| Crystal | Space group | Theory | Result |
|---|---|---|---|
| Ti2Rh6B | Fm-3m | DFT (PBEsol) | phonon-limited TCR at 300 K 0.37 % per K |
| Au2PbSb | P-6m2 | DFT (PBEsol) | phonon-limited TCR at 300 K 0.34 % per K |
| LuOs2Si2 | #139 | DFT (PBEsol) | phonon-limited TCR at 300 K 0.37 % per K |
| ScZnGa2 | #123 | DFT (PBEsol) | phonon-limited TCR at 300 K 0.37 % per K |
| Cu2GeTe3 | #44 | DFT (PBEsol) | phonon-limited TCR at 300 K 0.35 % per K |
| Mg2Rh | #139 | DFT (PBEsol) | phonon-limited TCR at 300 K 0.37 % per K |
| Th2Tl | #140 | DFT (PBEsol) | phonon-limited TCR at 300 K 0.34 % per K |
| ScNb3H8 | #221 | DFT (PBEsol) | phonon-limited TCR at 300 K 0.38 % per K; phonon-limited resistivity–density product at 300 K 164.8 μΩ cm g/cm³ |
| Y2CuGa3 | #156 | DFT (PBEsol) | phonon-limited TCR at 300 K 0.36 % per K |
| L11 PtCu | - | DFT (PBEsol) | phonon-limited TCR at 300 K 0.36 % per K |